{"formula": "γ-Si3N4", "sg": "Fd-3m", "case": "+5.4% shear strain between [001] and [110]", "xc": "GFN1-xTB (tight binding)", "theoretical band gap [eV]": 3.77, "measured": "unstrained Si3N4 (γ, spinel, Fd-3m): band gap = 5.05 eV"}
{"formula": "Nb5Zr", "sg": "P2/m", "case": "+1.5% uniaxial strain along [010], other dimensions held", "xc": "DFT-PBE", "theoretical band gap [eV]": 0.00}
{"formula": "GaIn3Se3S", "sg": "P3m1", "case": "+4.5% shear strain between [1-100] and [0001]", "xc": "PBE+D3(BJ)", "theoretical band gap [eV]": 0.39}
{"formula": "TaCs3O8", "sg": "I-42m", "xc": "HSE06@PBE", "theoretical band gap [eV]": 5.55}
{"formula": "MnSO4", "sg": "Cmcm", "case": "+1.5% biaxial strain in the (100) plane", "xc": "DFT (LDA)", "theoretical band gap [eV]": 1.62}
{"formula": "SiO2", "sg": "P6222", "xc": "SCAN", "theoretical band gap [eV]": 6.19, "measured": "SiO2 (amorphous, fused silica): band gap = 9.0 eV (298 K)"}
{"formula": "MnLi2SiO4", "sg": "Fmm2", "case": "+1% biaxial strain in the (100) plane", "xc": "DFT-PBEsol", "theoretical band gap [eV]": 1.82}
{"formula": "Ag2Na3F5", "sg": "Immm", "case": "+2% uniaxial strain along [001]", "xc": "HSE06@PBE", "theoretical band gap [eV]": 2.81}
{"formula": "L10 PdPt", "sg": "P4/mmm", "case": "-1.5% biaxial strain in the (001) plane", "xc": "vdW-DF-C09", "theoretical band gap [eV]": 0.00}
{"formula": "B2NP", "sg": "R3m", "xc": "DFT (LDA)", "theoretical band gap [eV]": 0.29}
{"formula": "PbGeO2", "sg": "Cm", "case": "at 0.5 GPa", "xc": "HSE06@PBE", "theoretical band gap [eV]": 2.26}
{"formula": "Si2SSe3", "sg": "C2", "xc": "HSE06@PBE", "theoretical band gap [eV]": 3.28}